- HfNb2TiO8 [Imm2], (100) surface, 10.1 Å film: HSE06 calculated band-gap energy 0.00 eV
- NbCrN [P4/nmm], (101) surface, 8.3 Å film: HISS calculated band-gap energy 0.00 eV
- V2NAs [P63/mmc], (11-20) surface, 4.6 Å film: HSE06 calculated band-gap energy 0.00 eV
- YZrN2 [R-3m]: r2SCAN calculated band-gap energy 0.00 eV